Crystal	Symmetry	Method	Result
hexagonal Ba2Zn3Ga	P6/mmm	DFT-r2SCAN	volumetric mass density 5.22 g/cc; energy above the convex hull of competing phases 54 meV per atom; cohesive energy (E_coh) 2.16 eV atom⁻¹; DOS at E_F 0.90 per eV per atom
hexagonal LaMgRh3Si	P-6m2	DFT-r2SCAN	volumetric mass density 7.92 g/cc; energy above the convex hull of competing phases 115 meV per atom; cohesive energy (E_coh) 5.20 eV atom⁻¹; DOS at E_F 0.56 per eV per atom
orthorhombic KTcO(PO4)	Pnma	DFT-r2SCAN	volumetric mass density 3.90 g/cc; energy above the convex hull of competing phases 54 meV per atom; cohesive energy (E_coh) 5.19 eV atom⁻¹
rhombohedral CaY2Co2Ni7	R-3m	DFT-r2SCAN	volumetric mass density 7.22 g/cc; cohesive energy (E_coh) 4.57 eV atom⁻¹; DOS at E_F 0.77 per eV per atom
orthorhombic NiTa2Se5	Cmcm	r²SCAN+rVV10	volumetric mass density 7.65 g/cc; energy above the convex hull of competing phases -25 meV per atom; cohesive energy (E_coh) 5.22 eV atom⁻¹; DOS at E_F 0.18 per eV per atom
hexagonal zirconium monoxide	P-62m	DFT-PBE	volumetric mass density 6.84 g/cc; energy above the convex hull of competing phases -37 meV per atom; cohesive energy (E_coh) 7.31 eV atom⁻¹; DOS at E_F 0.04 per eV per atom
monoclinic TlAg3O3	P2_1/c	DFT-r2SCAN	volumetric mass density 8.95 g/cc; energy above the convex hull of competing phases 52 meV per atom; cohesive energy (E_coh) 3.07 eV atom⁻¹; DOS at E_F 0.06 per eV per atom
triclinic Li3Fe3Te2O12	P1	r²SCAN+U	volumetric mass density 4.97 g/cc; energy above the convex hull of competing phases 23 meV per atom
trigonal SrCaTb3Si3	P-31m	DFT-r2SCAN	volumetric mass density 5.36 g/cc; energy above the convex hull of competing phases 100 meV per atom; DOS at E_F 0.15 per eV per atom
SrPdPb2Bi	I4mm	DFT-r2SCAN	volumetric mass density 9.11 g/cc; cohesive energy (E_coh) 3.23 eV atom⁻¹; DOS at E_F 0.285 per eV per atom
monoclinic Se10I2	C2	r²SCAN+rVV10	volumetric mass density 4.94 g/cc; energy above the convex hull of competing phases 17 meV per atom; cohesive energy (E_coh) 2.48 eV atom⁻¹
monoclinic Pb2CdWO6	Cm	r²SCAN+rVV10	volumetric mass density 9.01 g/cc; energy above the convex hull of competing phases 9 meV per atom; cohesive energy (E_coh) 5.08 eV atom⁻¹
monoclinic Cu2SnBr6	C2/m	r²SCAN+rVV10	volumetric mass density 4.77 g/cc; cohesive energy (E_coh) 2.81 eV atom⁻¹
tetragonal TiAl2Si	I-4m2	DFT-PBE	volumetric mass density 3.62 g/cc; energy above the convex hull of competing phases 17 meV per atom; cohesive energy (E_coh) 4.58 eV atom⁻¹; DOS at E_F 0.27 per eV per atom
tetragonal CeRh4In3	P4/mmm	DFT-PBE	volumetric mass density 10.33 g/cc; energy above the convex hull of competing phases -15 meV per atom; cohesive energy (E_coh) 4.80 eV atom⁻¹; DOS at E_F 0.96 per eV per atom
monoclinic BaSe11O23	Pc	r²SCAN+rVV10	volumetric mass density 4.31 g/cc; cohesive energy (E_coh) 3.71 eV atom⁻¹
tetragonal Ti2VH6	I4/mmm	DFT-r2SCAN	volumetric mass density 4.08 g/cc; energy above the convex hull of competing phases 5 meV per atom; cohesive energy (E_coh) 3.57 eV atom⁻¹; DOS at E_F 0.33 per eV per atom
trigonal Ni5Zr3Te6	P3	r²SCAN+rVV10	volumetric mass density 7.23 g/cc; cohesive energy (E_coh) 4.76 eV atom⁻¹
trigonal Ba9Dy4Ga2O18	P-3	DFT-HSE06	volumetric mass density 7.01 g/cc; energy above the convex hull of competing phases 38 meV per atom
rhombohedral molybdenum sulfide selenide	R-3m	r²SCAN+D4	volumetric mass density 5.91 g/cc; energy above the convex hull of competing phases 10 meV per atom
InNbO4	P2/c	DFT-PBE	volumetric mass density 6.04 g/cc; energy above the convex hull of competing phases -20 meV per atom; cohesive energy (E_coh) 5.86 eV atom⁻¹
orthorhombic Ba3Mo2O5N2	Imm2	DFT-r2SCAN	volumetric mass density 6.68 g/cc; cohesive energy (E_coh) 5.61 eV atom⁻¹; DOS at E_F 0.22 per eV per atom
tetragonal ZrCuSiP	P4/nmm	DFT-r2SCAN	volumetric mass density 5.83 g/cc; energy above the convex hull of competing phases 17 meV per atom; cohesive energy (E_coh) 5.20 eV atom⁻¹; DOS at E_F 0.14 per eV per atom
rhombohedral ScGa(BO3)2	R-3	DFT-r2SCAN	volumetric mass density 4.16 g/cc; energy above the convex hull of competing phases -1 meV per atom; cohesive energy (E_coh) 6.44 eV atom⁻¹